Simulation summary

* amorphous Al40.5Si27.5Y26Ti6 oxide: a learned potential density ρ 3.418 g cm⁻³, atomic number density 77.01 atoms/nm³, average cation CN 4.884
* amorphous GeSiSbTe (atomic ratio Ge:Si:Sb:Te = 5:20:45:30): r2SCAN+rVV10 (remark: a learned potential made the glass) density ρ 5.333 g cm⁻³, Young's modulus of elasticity 28.4 GPa, mean coordination number (MCN) 3.02, bond length averaged over all bonds 2.714 Å, formation energy E<sub>f</sub> 0.0959 eV atom⁻¹
* amorphous As25Se60Te15: r2SCAN+rVV10 (remark: a learned potential made the glass) density ρ 4.666 g cm⁻³, Young's modulus of elasticity 15.3 GPa, mean coordination number (MCN) 2.27, bond length averaged over all bonds 2.472 Å, formation energy E<sub>f</sub> 0.0220 eV atom⁻¹
* amorphous Lu–Hf–Ta–O (13.7 at.% Lu, 13.1 at.% Hf, 7.6 at.% Ta and 65.6 at.% O): DFT (r2SCAN) (remark: a learned potential made the glass) static relative permittivity 16.6
* amorphous Ge29Se45.4Te25.6: a learned potential density ρ 4.452 g cm⁻³, atomic number density 29.94 atoms/nm³, average CN 2.603
* amorphous GeAsSbTe (atomic ratio Ge:As:Sb:Te = 11:39:11:39): r2SCAN+rVV10 (remark: a learned potential made the glass) density ρ 5.326 g cm⁻³, Young's modulus of elasticity 22.7 GPa, mean coordination number (MCN) 2.78, bond length averaged over all bonds 2.637 Å, formation energy E<sub>f</sub> 0.0799 eV atom⁻¹
* amorphous Ti–W–O (25.4 at.% Ti, 6 at.% W and 68.7 at.% O): r2SCAN with HSE06's shift (remark: a learned potential made the glass) theoretical Tauc bandgap E<sub>g</sub> 4.03 eV, optical constant n at 633 nm 2.295
* amorphous Zn–Ge–W–In–O (15.7 at.% Zn, 11 at.% Ge, 7.3 at.% W, 2.6 at.% In and 63.4 at.% O): r2SCAN+rVV10 (remark: a learned potential made the glass) density ρ 5.624 g cm⁻³, Young's modulus of elasticity 67.3 GPa, mean coordination of the cations 4.67, bond length averaged over all bonds 1.915 Å, formation energy E<sub>f</sub> -1.85 eV atom⁻¹
* amorphous Ge33Te41S26: r2SCAN with HSE06's shift (remark: a learned potential made the glass; this method failed a lab check: Tauc gap, between like materials) theoretical Tauc bandgap E<sub>g</sub> 0.923 eV
* amorphous GaGeSbTe (atomic ratio Ga:Ge:Sb:Te = 20:35:15:30): r2SCAN with HSE06's shift (remark: a learned potential made the glass) optical constant n at 1550 nm 4.564
* amorphous Si–Al–B–O (29.9 at.% Si, 2.4 at.% Al, 1.7 at.% B and 66 at.% O): r2SCAN with HSE06's shift (remark: a learned potential made the glass) theoretical Tauc bandgap E<sub>g</sub> 7.71 eV, optical constant n at 633 nm 1.464
* amorphous Si–Y–B–O (16.5 at.% Si, 12.8 at.% Y, 7.3 at.% B and 63.3 at.% O): r2SCAN+rVV10 (remark: a learned potential made the glass) density ρ 3.516 g cm⁻³, Young's modulus of elasticity 82.9 GPa, mean coordination of the cations 4.77, bond length averaged over all bonds 1.938 Å, formation energy E<sub>f</sub> -3.22 eV atom⁻¹